Calculations on SnSi2O6 in C222 (+1.2% biaxial strain in the (001) plane) with r2SCAN yield an average volume per atom of 16.3 Å³ per atom.
With MACE-MPA-0 (machine-learned potential), we obtain for MgSn2Se3 in C2/m (Immm order) an average volume per atom of 25.8 Å³ per atom.
With LDA, we obtain for MgZn2O3 in P3m1 an average volume per atom of 11.5 Å³ per atom.
With HSE06, we obtain for ordered Cd0.25Mg0.75O in Pmm2 an average volume per atom of 12.9 Å³ per atom.
With r2SCAN+D3(BJ), we obtain for HfZrSnSe6 in R-3 (R-3 site ordering, fraction of unlike pairs = 0%) an average volume per atom of 25.9 Å³ per atom.
With PBEsol, we obtain for TaIn2 in P6_222 an average volume per atom of 20.4 Å³ per atom.
With PBEsol, we obtain for MgSc2HfO6 in P-6m2 an average volume per atom of 12.0 Å³ per atom.
Calculations on MgHgSn2Sb4 in I-4 with SG4 yield an average volume per atom of 34.2 Å³ per atom.